DFT results

TM gives La4AlIn3Se8 (Cm) (remark: doubtful: the gap is so narrow that the bands may be crossed or inverted) a calculated band gap of 0.13 eV. r2SCAN meta-GGA gives a (100)-oriented surface of rubidium calcium trichloride (RbCaCl₃) (No. 127) (7.4 Å film) an electron affinity of 1.49 eV. PBEsol+D3(BJ)+SOC gives Ti2Ga5 (P4/mbm) a density of states within about 0.4 eV of the Fermi level of 0.564 states/eV per atom. PBEsol+DMFT gives the NiCoRu₂ (112̄0) surface (No. 187) (5.2 Å film) a largest lasting moment of a d shell in the paramagnet of 1.019 μB, a largest instantaneous moment of a d shell of 1.721 μB and a mass enhancement of the quasiparticles of 1.974. HSE06 hybrid DFT gives an In-for-Ag substitution (InAg) (site 1 of 3) in AlGa₃Ag₄Ba₂ (No. 21) (1 in 12) (remark: doubtful: the cells may differ in a second way, such as a distortion that only some of them made, so their differences needn't come from the stated change) a substitution energy of -0.76 eV. optB86b-vdW predicts that a neutral Ge antisite on the Mn site (GeMn) (next to 3 Al, 2 Ge and 7 Mn) in AlMn₄Ge (No. 26) (24-atom cell) has a density of states within about 0.4 eV of the Fermi level of 0.916 states/eV per atom, a spin polarisation near the Fermi level of -7.16 %, a net spin moment of the cell of 36.6 μB and a largest spin moment on one atom of 2.806 μB. DFT (PBEsol) gives YTaN2O (Pmc21) an energy of formation of -2.04 eV/atom. r2SCAN meta-GGA gives a neutral vacant Ti site (VTi) (next to 8 Mo and 6 Ti) in CuMo₂Ti₃ (No. 123) (24-atom cell) a density of states within about 0.4 eV of the Fermi level of 1.114 states/eV per atom. PET-OMat-S (machine-learned potential) predicts that a Hf-for-Ta substitution (Hf_Ta) (site 3 of 4) in V₂Ta₄C₃ (No. 156) (1 in 16) has a substitution energy of 0.15 eV. DFT-LDA predicts that Mo₂TaB₂ (No. 127) (remark: doubtful: it includes the strain energy of another functional's geometry) has an energy of formation of -0.49 eV/atom. DFT (PBEsol) predicts that Ag₂Pt₄SeS₅ (No. 8) has a volume of 18.3 Å³/atom. r2SCAN meta-GGA predicts that a neutral P antisite on the As site (PAs) (site 2 of 2) in Ga₇InP₆As₂ (No. 8) (32-atom cell) has a calculated widest gap near the Fermi level of 1.558 eV and a calculated gap between filled and empty levels of 1.558 eV. DFT (PBEsol) gives Ni₂PtMo (No. 139) an elastic Debye temperature of 402.3 K. SOGGA predicts that Cd substituting for Ga in a sheet of BiSb2GaSe6 (1 in 4) (remark: doubtful) has a net spin moment of the cell of 0.355 μB and a largest spin moment on one atom of 0.026 μB. DFT-LDA predicts that PdLi₂Br₆ (No. 162) (remark: without LO-TO splitting) has a top optical phonon of 303 cm-1. HSE06 hybrid DFT predicts that a Zn-for-Ag substitution (ZnAg) (next to 9 Ag and 1 Sc) in Ag₅Sc (No. 123) (1 in 20) has a density of states within about 0.4 eV of the Fermi level of 0.342 states/eV per atom. DFT (PBEsol) predicts that the Ti₃Nb₂C₅ (100) surface (No. 12) (13.3 Å film) has a density of states within about 0.2 eV of the Fermi level of 0.334 states/eV per atom. HSE06 hybrid DFT predicts that Ga₆NSb₃As₂ (No. 6) (remark: doubtful: it includes the strain energy of another functional's geometry) has an energy of formation of -0.12 eV/atom. r2SCAN meta-GGA predicts that a neutral vacant Se site (VSe) (next to 3 Cd and 1 Hg) in HgCd₄S₂Se₃ (No. 8) (30-atom cell) has a mean outward shift of the defect site's first shell of neighbours of -0.249 Å and a largest shift of a host atom of 1.620 Å. HSE06 hybrid DFT predicts that the Ni₂CoFe (112̄0) surface (No. 164) (6.2 Å film) (remark: doubtful: the run may have ended in a false, metastable or unconverged electronic or spin state) has a work function of 3.75 eV. DFT-LDA predicts that MgZn2Se3 (I-4m2) (remark: doubtful: it includes the strain energy of another functional's geometry) has an energy of formation of -0.83 eV/atom. r2SCAN meta-GGA gives a neutral vacant Sn site (VSn) (site 1 of 3) in Sn₃TiS₅Se₃ (No. 1) (24-atom cell, from the pure elements) (remark: doubtful: it includes the strain energy of another functional's geometry) a defect formation energy of 3.19 eV. HSE06 hybrid DFT predicts that In4GaP3Sb2 (Imm2) has a lattice constant a of 4.277 Å, a lattice constant b of 4.298 Å, a lattice constant c of 30.44 Å, a density of 5.136 g/cm³, a mean distance to the nearest neighbour of 2.602 Å and a mean distance from Ga to its 4 nearest neighbours of 2.558 Å. r2SCAN meta-GGA predicts that a neutral Ga antisite on the Co site (GaCo) in Al₃GaCo₃ (No. 166) (28-atom cell) has a density of states within about 0.4 eV of the Fermi level of 0.412 states/eV per atom, a spin polarisation near the Fermi level of 10.36 %, a net spin moment of the cell of 4.564 μB and a largest spin moment on one atom of 0.511 μB. CHGNet 0.3.0 (machine-learned potential) gives Al2Fe25 (I4/mmm) (middle pair) (remark: doubtful: the cells may differ in a second way, such as a distortion that only some of them made, so their differences needn't come from the stated change) an interaction energy of the pair (negative for attraction) of -0.073 eV. r2SCAN meta-GGA gives a Ni-for-W substitution (NiW) (next to 8 W) in W₃Fe (No. 225) (1 in 24) a density of states within about 0.4 eV of the Fermi level of 0.650 states/eV per atom, a spin polarisation near the Fermi level of 23.40 %, a net spin moment of the cell of 16.7 μB and a largest spin moment on one atom of 2.454 μB. DFT (PBEsol) predicts that a (100)-oriented surface of dicobalt germanide (Co₂Ge) (No. 62) (7.4 Å film) has a work function of 4.66 eV. DD-r2SCANH gives a Sn-for-Mg substitution (SnMg) in antifluorite dimagnesium germanide (No. 225) (1 in 32) a calculated widest gap near the Fermi level of 0.252 eV and a calculated gap between filled and empty levels of 0.252 eV. Experiment gives undoped Mg2Ge (cubic, Fm-3m) a band gap of 0.55 eV. rVV10 predicts that OsKOCl₄ (No. 12) (remark: without LO-TO splitting) has a top optical phonon of 712 cm-1. r2SCAN meta-GGA predicts that Ti substituting for P in SrSnP2O8 (C2/m) (1 in 6) has a net spin moment of the cell of 1 μB and a largest spin moment on one atom of 0.771 μB. DFT (PBEsol) gives Ir₄BaGe₆ (No. 121) a lowest optical phonon at the zone centre (negative if imaginary) of 83.21 cm⁻¹. r2SCAN meta-GGA gives a Mo-for-Zn substitution (MoZn) in wurtzite zinc monoselenide (1 in 18) (remark: doubtful: a missing or small moment may come from starting with too little spin, or none) a net spin moment of the cell of 0.000 μB and a largest spin moment on one atom of 0.014 μB.